Compound & Space group & System & Functional & Remark & Result \\
\hline
PdNiGeSi & Pmn2₁ & (100) surface, 3.4 Å thick & PBE & - & mean distance to the nearest neighbour 2.274 Å; distance between the film's outermost nuclei 2.231 Å; shortest distance between two atoms 2.194 Å \\
brookite (TiO₂) & - & (010) surface, 4.6 Å thick & PBE & - & mean distance to the nearest neighbour 1.831 Å; distance between the film's outermost nuclei 3.979 Å; shortest distance between two atoms 1.816 Å \\
In3NP2 & P3m1 & (11-20) surface, 7.9 Å film & r2SCAN & - & mean distance to the nearest neighbour 2.318 Å; distance between the film's outermost nuclei 6.867 Å; shortest distance between two atoms 2.075 Å \\
HfSSe & P63mc & sheet, 2 layers & PBE+D3(BJ) & - & mean distance to the nearest neighbour 2.603 Å; height between the outermost atoms 9.516 Å; mean spacing of the layers 6.264 Å \\
TiPtSi2 & Pmn21 & (100) surface, 8.1 Å film & PBE & - & mean distance to the nearest neighbour 2.515 Å; distance between the film's outermost nuclei 6.278 Å; shortest distance between two atoms 2.464 Å \\
TiCo6Ge6 & P6/mmm & (10-11) surface, 7.6 Å film & PBE & - & mean distance to the nearest neighbour 2.399 Å; distance between the film's outermost nuclei 6.383 Å; shortest distance between two atoms 2.284 Å \\
LiSbO₂ & P4mm & two-dimensional crystal, 2-layer & rev-vdW-DF2 & - & mean distance to the nearest neighbour 1.993 Å; height between the outermost atoms 5.806 Å; mean spacing of the layers 4.325 Å \\
KFe₂As₂ & I4/mmm & (101) surface, 7.2 Å thick & PBE & - & mean distance to the nearest neighbour 2.521 Å; distance between the film's outermost nuclei 6.263 Å; shortest distance between two atoms 2.294 Å \\
CaV₂As₂ & P-3m1 & (11-20) surface, 7.9 Å thick & PBE & - & mean distance to the nearest neighbour 2.500 Å; distance between the film's outermost nuclei 6.454 Å; shortest distance between two atoms 2.156 Å \\
Fe & Fm-3m & (001) surface, 8.5 Å thick & PBEsol & doubtful & mean distance to the nearest neighbour 2.406 Å; distance between the film's outermost nuclei 7.343 Å; shortest distance between two atoms 2.406 Å \\
matlockite-type SrFCl & - & (100) surface, 8.3 Å thick & PBE & - & mean distance to the nearest neighbour 2.603 Å; distance between the film's outermost nuclei 6.404 Å; shortest distance between two atoms 2.396 Å \\
NiW & - & thin (110)-oriented layer, approximately 9 Å thick, with Ru on the outermost W sites & PBEsol & - & mean distance to the nearest neighbour 2.507 Å; height between the outermost atoms 7.190 Å; distance from a replaced site to the nearest atom of the rest of the film 2.490 Å \\